Calculated properties

| crystal | space group | case | theory | remark | result |
|---|---|---|---|---|---|
| (2×1)-reconstructed Si(100) surface with each dimer atom capped by one F | - | surface Si atom (bonded to F and 3 Si, and to O of the adsorbate; 1.4 Å below the adsorbate-free surface's top heavy atom) beside reacted RuO4 (split into O2Ru (on Si) and 2 × O (on Si)), θ = 0.85 nm⁻² | r2SCAN ΔSCF on r2SCAN+rVV10 geometries | its lab check passed, but had no case like this; other products may be lower | BE(Si 2p3/2) relative to E_vac of the surface prior to adsorption (single-line experimental calibration) 106.92 eV; Si 2p3/2 core-level shift with respect to the substrate line 1.38 eV; initial-state contribution to the substrate-referenced silicon 2p3/2 binding-energy shift 0.94 eV; Si 2p3/2 XPS shift due to final-state effects, measured from the substrate's own peak 0.44 eV |
| Ta2AlC | P63/mmc | Ir on Ta's site | RPBE on r2SCAN geometries | not checked against measurements | heat of solution of iridium (references: bulk Ir and bulk Ta) 1.90 eV |
| alpha-arsenic(III) telluride | C2/m | Ba_As defect, Wyckoff position 4i, 3-fold coordinated by Te at 2.67 Å on average, chemical potentials chosen to minimize the formation energy, μ_Ba = -4.29 eV and μ_As = 0 eV referenced to the elements | r2SCAN+rVV10 with HSE06 band edges | a lower state may be missing; not converged with the cell's size; not checked against measurements | formation energy (charge +1, Fermi level at VBM) 1.39 eV |
| splitting of AlH3(N(CH3)3)* into AlH3* and N(CH3)3* on the Mo(110) surface precovered with 5.3 I per nm² | - | periodic surface cell of 1.12 square nanometres | RPBE//rev-vdW-DF2 | it may split as it lands; the layer rearranges into a higher form than its reference, and a lower one may exist; no saddle, and the path may rise further | activation energy along the proposed path, from the adsorbed reactant 0.97 eV |
| HfZrO4 (hafnium zirconate) | Pc | N_O-La_Hf pair, polar orthorhombic phase, Hf and Zr in alternate (001) planes, charge +2, at a 4-fold site of O, C1 symmetry, local vibrational mode: the 2nd highest of 2 | r2SCAN | its lab check passed, but had no case like this; may lie within the host's longitudinal optical band | Δω_harm (¹⁴N → ¹⁵N at the defect N) -3.5 1/cm; ¹⁶O → ¹⁸O isotope shift of the harmonic frequency for a nearby O atom -3.5 1/cm |
| wurtzite AlN | P63mc | As on Al's site, net spin 1 μB at charge +1 and 0 μB at charge 0 | HSE06 + one-dimensional multiphonon theory | one charge is never the lowest (negative U); one vibration describes it poorly; depends on where the coupling is taken; such values missed their lab check badly, and real capture can be far faster | hole capture cross-section σp at 300 K via direct multiphonon emission, defect charge q = 0 before capture 1.2e-19 cm²; hole capture cross-section σp at 150 K via direct multiphonon emission, defect charge q = 0 before capture 7.6e-20 cm²; hole capture cross-section σp at 450 K via direct multiphonon emission, defect charge q = 0 before capture 2.8e-19 cm²; Cp (300 K, direct multiphonon capture, defect charge q = 0 before capture) 1.1e-12 cm³/s; Ea(σp) near 300 K, q = 0 before capture 0.04 eV |
| gas-phase protolysis TaH3Cp2 + HBr → TaH2Cp2Br + H2 | - | - | PW6B95-D3(BJ)//ωB97X-D3(BJ) | the same calculation in ωB97M-V missed its lab check on transition metals' reaction enthalpies | molar reaction enthalpy ΔrH at T = 298 K -94.3 kJ/mol |
| GeH4/α-cristobalite SiO2(101) with 4.9 F nm⁻² | - | molecular adsorption, coverage 0.61 nm⁻² | r2SCAN+rVV10 | - | smallest interatomic distance between non-bonded adsorbate Ge and surface F atoms 3.36 Å; largest change in d(Ge–H) from the free to the adsorbed molecule 0.006 Å |
| Nb2O5 in the amorphous state | - | one Kr atom, site of lowest insertion energy in one supercell, nearest atom of the unperturbed glass 2.71 Å from its center, tightest contact Kr–O 2.90 Å | r2SCAN+rVV10 | not checked against measurements; a learned potential made the glass | solution energy (relative to the free gas, negative if bound) 0.30 eV; ZPE correction to E_sol 0.02 eV |
| amorphous InZnO_x (In/Zn = 1/3) | - | O atom (bonded to 1 In and 3 Zn; 2.86 Å from the defect) at interstitial H (charge -1; as H on metal; nearest metals Zn at 1.5 Å, Zn at 1.8 Å, Zn at 2.1 Å, Zn at 2.7 Å and Zn at 3.1 Å) | r2SCAN | not checked against measurements; a learned potential made the glass; usually not the lowest form at this charge; without the cell's charged background, about 0.2 eV higher per unit of positive charge; with the core hole its sign may differ | O 1s XPS binding energy shift (initial-state approximation) referenced to the mean of all O sites in the defect-free film -0.17 eV; change in the atom's initial-state O 1s binding energy on introducing the defect 0.06 eV |
| monoclinic HfO2 | P21/c | Rh on Hf's site, charge 0, spin 1/2, about C1 symmetry, nucleus: Hf with 7 O at 2.04 to 2.25 Å, 3.85 Å from the atom with the most spin | r2SCAN on HSE06 geometries | - | net unpaired spin inside the atomic Voronoi polyhedron 0.004 electrons |
| NH2/NH-terminated β-Si3N4(0001) with 6.0 NH2 nm⁻² and 6.0 NH nm⁻² | - | Mo atom (in a molecule with no bond to the surface; bonded to 4 N) of intact adsorbed Mo(NtBu)2(NMe2)2, θ = 0.67 nm⁻² | r2SCAN on r2SCAN+rVV10 geometries | - | ground-state q_Bader(Mo) 2.21 e; Bader charge of Mo with the core hole (hole charge included) 1.85 e; adsorbate Bader electron gain in the core-hole state (overstates charge transfer) 0.06 |
| the aqueous equilibrium [Cr(NH2OH)(H2O)5]³⁺ ⇌ [Cr(NH2OH)(OH)(H2O)4]²⁺ + H⁺ | - | ligand, in any protonation state: hydroxylamine | LC-ωPBE-D3(BJ)/SMD//B3LYP-D4 with no outer waters and a literature proton hydration energy | the same calculation in ωB97M-V/SMD missed its lab check; the method's mean absolute error on like measurements is 4.1 log units | dissociation constant (pKa, 25 °C) -2.2 |
| bare β-Ga2O3(010) | - | ordered monolayer of the alcohol C18H38O (R-OH → RO* + H*, R = octadecyl, H* on a surface anion), 2.91 molecules per nm², 2 per cell | r2SCAN+rVV10 on rev-vdW-DF2 geometries | not checked against measurements; the uncoated surface has a lower, rebuilt form | energy of reaction per attached molecule starting from the unfunctionalised substrate and the gas (negative if downhill) -3.57 eV |
| amorphous GaZnO_x (Ga/Zn = 1/1) | - | O atom (neighbours Ga at 1.87 Å (which has 4 O), Ga at 1.89 Å (4 O), Ga at 1.91 Å (3 O); 2.98 Å from the defect) at an O vacancy (charge 0; the missing O was bonded to 1 Ga and 2 Zn; nearest metals Ga at 1.4 Å, Zn at 1.5 Å, Zn at 1.8 Å, Ga at 3.3 Å and Ga at 3.4 Å) | LAK ΔSCF on r2SCAN geometries | not checked against measurements; a learned potential made the glass | O 1s XPS binding energy shift vs. the mean over O atoms in the defect-free film 0.48 eV |
| two-step (AB) thermal ALD of W on single-crystal W(110), A = WCl5, B = N2H4 | - | doses: 10 Pa for 2 s then 100 Pa for 10 s, with 5 s purges | a mean-field microkinetic model on optB88-vdW//rev-vdW-DF2 (worse than guessing on published processes) | this model missed its lab check; saturation is unsure, as dense layers rebuild the surface; no growth of W, with solid WCl3 favoured; that may be false, as this functional puts deposition too far uphill | net GPC (W, 200 °C) 0.00 atoms/nm² |
| O_i in the SiO2/Si(001) interface region under +1.5% biaxial strain | - | 0.5 Å into the Si from interface 1, bonded to 2 Si at charge 0, Fermi level at the VBM of Si, against O2 molecules | HISS | one site in one model; includes a wider rearrangement of the stack; the defect moves or rebonds away from this site; not checked against measurements | formation energy of the defect with charge q = 0 -4.77 eV |
| x = 1.75 composition of a-SiOₓ modeled by Si40O70 | - | reaction Si-Si + NH3 → Si-NH2 + H-Si of one molecule with one Si-Si bond, one site selected for a low-lying transition state, d(Si–Si) = 2.37 Å, attacked Si with 3 O and 1 Si neighbors, leaving Si with 3 O and 1 Si, ∠ at the latter = 107°, 110° and 112° from this bond | r2SCAN+rVV10 | this method missed its lab check on reaction energies; the glass is a bond-switching model | reaction energy relative to the gas-phase molecule and the pristine glass (negative = exothermic) -0.71 eV |
| bare Rh(111) | - | ordered monolayer of the carboxylic acid C11H5F17O2 (R-COOH → RCOO* + ½ H2, R = 1H,1H,2H,2H-perfluorodecyl), 3.22 molecules per nm², 2 per cell | r2SCAN+rVV10 on rev-vdW-DF2 geometries | not checked against measurements | energy of reaction per attached molecule starting from the unfunctionalised substrate and the gas (negative if downhill) -1.82 eV; substrate workfunction (WF) before SAM deposition 5.24 eV |
| Ge (germanium) | Fd-3m | Ag replacing Ge at the 90° Lomer dislocation, Burgers vector 1/2⟨110⟩, line along ⟨110⟩, glide plane (001), core structure: 5/7 ring, one defect per 16.1 Å of line | r2SCAN | this method missed its lab check in Si; may be much too strong, as the cell's other dislocations add to the shear; the clean dislocation would itself be charged; the crystal between the cell's cores is strongly sheared | binding energy of the defect to the dislocation, positive for attraction, Fermi level 12% of the way from VBM to CBM, charge state -1 at the core vs +1 in the bulk 1.04 eV |
| monoclinic ZrO2 | P21/c | C on O's site next to Hf on Zr's site, charge +1, spin 1/2, on the O site with 3 Zr at a mean 2.09 Å, about C1 symmetry, nucleus: O with 1 C at 1.44 Å and 3 Zr at 2.23 to 2.24 Å, 1.44 Å from the atom with the most spin | HSE06 | - | spin-up minus spin-down p occupation in the atom's PAW sphere 0.046 electrons |
| amorphous InGaO_x (In/Ga = 2/1) | - | O atom (bonded to 2 In and 1 Ga; 3.64 Å from the defect) at interstitial H (charge +1; as a hydroxyl; nearest metals In at 2.5 Å, Ga at 2.6 Å, In at 2.6 Å, Ga at 2.8 Å and In at 2.8 Å) | r2SCAN | not checked against measurements; a learned potential made the glass; without the cell's charged background, about 0.2 eV higher per unit of positive charge; with the core hole its sign may differ | O 1s XPS binding energy shift (initial-state approximation) referenced to the mean of all O sites in the defect-free film -0.45 eV; change in the atom's initial-state O 1s binding energy on introducing the defect 0.16 eV |
| HfSi2 (hafnium disilicide) | Cmcm | freestanding NW (wire axis ∥ [100], D = 0.92 nm), Hf5Si10 per period, 15 atoms in total | r2SCAN | not checked against measurements; partly reconstructed from the ideal cut; magnetic here, unlike the bulk, perhaps spuriously | excess energy with respect to bulk at 0 K 0.827 eV atom⁻¹; excess energy per unit nominal surface area at 0 K 1.88 J m⁻² |
| amorphous LaAlO3 | - | reaction La-O + CH3OH → La-OCH3 + H-O of one molecule with one La-O bond, at one 2.37 Å bond picked for a low product, with the attacked La bonded to 6 O, and the leaving O to 4 La at angles of 96°, 115° and 138° to the bond | PBE0-D3(BJ) on r2SCAN+rVV10 geometries | a learned potential made the glass; the molecule splits at another bond first; the attacked bond doesn't fully break | theoretical Γ-point band gap of the product supercell 6.05 eV |
| SiCl2F2(ads) → SiClF2(ads) + Cl(ads) on CoSi2(110) with mixed Co/Si termination | - | - | RPBE//rev-vdW-DF2 | the reactant is unbound in this method, so this means little | intrinsic activation energy of the surface step, from the adsorbed reactant 0.90 eV |
| Mn on the Co sublattice at the coincidence-site interface of B20 CoSi(001) and O-terminated α-quartz SiO2(0001) | - | one solute per 1.54 nm² of interface, lattice-matched at 8:7 surface cells with a 0° twist, mismatch strain of 2.9% and 1.8% taken up by SiO2 | r2SCAN | not checked against measurements; an idealized interface, with no sites tried inside the SiO2; the partner has distorted; r2SCAN probably overstates its magnetism; the host has moments that may be an artifact; the interface was relaxed in a higher electronic state; the conductor would break within itself first; the fracture surfaces are metastable; the bare oxygen-rich face may have a lower form | ΔEFS of a substitutional solute, bulk CoSi site to CoSi fracture surface (negative if bound) -1.19 eV |
| Si-N bond scission by aqueous HF in SiF3-NHSiH3 (a model cluster for Si3N4) | - | cluster-continuum, 1 added explicit waters, etchant at 1 M, addition–elimination via an adduct | DLPNO-CCSD(T)/CBS//B3LYP-D4 plus ωB97M-V/SMD solvation | this method missed its lab check; no saddle was found, so a constrained structure stands in for it | Gibbs free energy of the fourth transition state (Si-N bond cleavage) relative to the separated reactants at 25 °C 10.4 kJ/mol |
| Al3Ni2 | P-3m1 | freestanding 1.8 nm thick membrane with (10-10) surface orientation, made, atomic layers: 16, termination: Al on both faces | r2SCAN | - | DOS at EF 0.250 states/(eV atom) |
| Ni3Si | Pm-3m | interstitial Rh | optB86b-vdW on r2SCAN geometries | not checked against measurements; it pushes an atom of Ni off its site | solution energy of Rh relative to bulk Rh 3.41 eV |
| amorphous In-Ga oxide (In:Ga = 1:5) | - | In atom (neighbours O at 2.11, 2.14, 2.16, 2.24, 2.34 and 2.36 Å; nearest metal Ga at 3.14 Å; 3.28 Å from the defect) at interstitial H (charge +1; as a hydroxyl; nearest metals Ga at 2.3 Å, Ga at 2.5 Å, In at 2.8 Å, Ga at 2.8 Å and In at 3.3 Å) | LAK on r2SCAN geometries | such values missed their lab check, which had only other elements; a learned potential made the glass; includes a lasting rearrangement of the glass | ¹¹⁵In nuclear quadrupole coupling constant (C_Q) 246 MHz; electric-field-gradient (EFG) asymmetry η 0.77 |
| amorphous In-Ga-Zn oxide (In:Ga:Zn = 5:1:6) | - | Zn atom (bonded to 4 O; 3.92 Å from the defect) at an O vacancy holding one H (charge -1; as H on metal; the missing O was bonded to 3 In and 1 Zn; nearest metals Zn at 1.7 Å, In at 1.9 Å, In at 2.7 Å, Zn at 3.1 Å and In at 3.2 Å) | r2SCAN | such values missed their lab check; a learned potential made the glass; metals trap two of the electrons, and in HSE06 such forms are almost never as stable as charge +1; the sign means little, as η is near 1 | zinc-67 quadrupolar coupling C_Q -12.5 MHz; electric-field-gradient (EFG) asymmetry η 0.92 |
| unsupported (10-11) film of hexagonal (P-3m1) La2O3, 6 cation layers thick | - | 3.9 × 3.9 × 6.1 Å cell setting, 2×1 lateral supercell, uptake of 5 H2O per 55 Å² of each surface | r2SCAN+rVV10 | not checked against measurements; sensitive to the arrangement of H; the k-mesh can miss a band edge | electron affinity from the bulk CBM, averaged over both surfaces 1.50 eV |